Within r²SCAN ΔSCF on r²SCAN+rVV10 geometries, a P atom (bonded to 3 H, and to Al of the surface) of intact adsorbed PH3 on AlN(0001) with 0.75 F per top-layer Al atom (adsorbed at a surface density of 1.00 × 10¹⁴ per cm²) (remark: its lab check passed, but had no case like this; the slab has an unscreened polarization field; the slab's own field lowers the top's lines by roughly 0.55 eV against the substrate's; a bond of the surface opens) is found to have a P 2p3/2 core-level binding energy (CLBE, from the surface's pre-adsorption vacuum level, aligned to one measured peak) of 137.23 eV.